Within DFT (r2SCAN), VRu3Ir2 (P1, triclinic) is found to have an average volume per atom of 13.6 Å3/atom. DyIn3O6 (I212121, orthorhombic) was studied in DFT (r2SCAN), where its average volume per atom equals 13.6 Å3/atom. Sc4Hf9S24 (C2/m, monoclinic) was studied in r2SCAN+rVV10, where its average volume per atom equals 22.6 Å3/atom. Within DFT (r2SCAN), Ta5W5Au4 (Cmmm) is found to have an average volume per atom of 16.9 Å3/atom. Within DFT (r2SCAN), TiInB (P-3m1) is found to have an average volume per atom of 14.9 Å3/atom. HgZn2Be2S5 (C2, monoclinic) was studied in r2SCAN+rVV10, where its average volume per atom equals 18.1 Å3/atom. Within r2SCAN+rVV10, MoS4 (molybdenum tetrasulfide) (I4/mcm, tetragonal) is found to have an average volume per atom of 21.4 Å3/atom. Within r2SCAN+U, magnesium manganese silicate olivine is found to have an average volume per atom of 11.1 Å3/atom. Cu2MoO4 (P4/nbm, tetragonal) was studied in r2SCAN+U, where its average volume per atom equals 13.4 Å3/atom. Within DFT (r2SCAN), Cd2PdO4 (P4122, tetragonal) is found to have an average volume per atom of 13.2 Å3/atom. Bi23IrO36 (P1, triclinic) was studied in DFT (r2SCAN), where its average volume per atom equals 16.2 Å3/atom. AlZr3Ti5WO20 (P-1) was studied in r2SCANh, where its average volume per atom equals 10.4 Å3/atom.